Crystal	Space group	Theory	m_h* (harmonic average over directions) [m_e]	G_VRH [GPa]	Hill-averaged Young's modulus [GPa]	Poisson's ratio (Voigt–Reuss–Hill average)	Longitudinal sound speed in the polycrystalline material [km/s]
RhNbO₄	P2/c	GGA-PBEsol	1.437	72.83	197.4	0.355	6.988